Sc₃Ga₂Al in Cmmm, orthorhombic was studied in DFT (r2SCAN), where its hyperbolic bandwidth equals 0.00 eV and its interband ε2 averaged over 800–2500 nm equals 26.

Within DFT (r2SCAN), La₂ZnO₂ in I4/mmm, tetragonal is found to have a hyperbolic bandwidth of 0.08 eV and an interband ε2 averaged over 800–2500 nm of 6.0.